r²SCAN predicts that ThAu2Al2 (space group P4/nmm) has a mean imaginary dielectric constant ε₂ due to interband transitions at wavelengths of 800 to 2500 nm of 27.
r²SCAN predicts that the Pd-Cu compound PdCu$_6$ (space group No. 166) has a mean imaginary dielectric constant ε₂ due to interband transitions at wavelengths of 800 to 2500 nm of 20.
r²SCAN gives Pt$_6$Ge$_2$Si (space group No. 189) a mean imaginary dielectric constant ε₂ due to interband transitions at wavelengths of 800 to 2500 nm of 18.
r²SCAN predicts that the Hf-Pt-In compound HfPt$_6$In (space group No. 123) has a mean imaginary dielectric constant ε₂ due to interband transitions at wavelengths of 800 to 2500 nm of 25.
r²SCAN predicts that HfPt2Cu (space group P4/mmm) has a mean imaginary dielectric constant ε₂ due to interband transitions at wavelengths of 800 to 2500 nm of 9.1.
r²SCAN predicts that SrRh2P2 (space group I4/mmm) has a mean imaginary dielectric constant ε₂ due to interband transitions at wavelengths of 800 to 2500 nm of 18.
r²SCAN gives Nb$_4$GeB (space group No. 124) a mean imaginary dielectric constant ε₂ due to interband transitions at wavelengths of 800 to 2500 nm of 42.
r²SCAN predicts that the Y-Ru-Sn compound YRuSn$_3$ (space group No. 107) has a mean imaginary dielectric constant ε₂ due to interband transitions at wavelengths of 800 to 2500 nm of 27.